First-principles data

[PET-MAD-S 1.6 (machine-learned potential)] Al4NP2Sb (Pmm2): wavenumber of the lowest-lying optical phonon at the Brillouin zone centre (negative if imaginary) = 76.64 cm^-1
[DFT (PBEsol)] InGa2Al3P6 (R3): wavenumber of the lowest-lying optical phonon at the Brillouin zone centre (negative if imaginary) = 80.53 cm^-1, average high-frequency dielectric constant = 9.483, zero-frequency electronic refractive index (directional average) = 3.079
[hybrid DFT (HSE06)] LiBrF6 (R-3m): wavenumber of the lowest-lying optical phonon at the Brillouin zone centre (negative if imaginary) = -180.9 cm^-1
[MACE-MPA-0 (machine-learned potential)] ZnCu7 (Fm-3m): wavenumber of the lowest-lying optical phonon at the Brillouin zone centre (negative if imaginary) = 102.2 cm^-1
[DFT (PBEsol)] tetragonal Cr₃Ni₂ intermetallic (P4/mmm, no. 123) (remark: doubtful): wavenumber of the lowest-lying optical phonon at the Brillouin zone centre (negative if imaginary) = 89.73 cm^-1
[BLYP+D3] rhombohedral KClF₆ (R3̄m, no. 166): wavenumber of the lowest-lying optical phonon at the Brillouin zone centre (negative if imaginary) = 50.24 cm^-1
[EAM (force field)] orthorhombic WPd₄Ag intermetallic (Pmmm, no. 47): wavenumber of the lowest-lying optical phonon at the Brillouin zone centre (negative if imaginary) = 23.77 cm^-1
[SevenNet-l3i5 (machine-learned potential)] tetragonal Hf₅Mo₄Fe intermetallic (P4/mmm, no. 123): wavenumber of the lowest-lying optical phonon at the Brillouin zone centre (negative if imaginary) = 28.40 cm^-1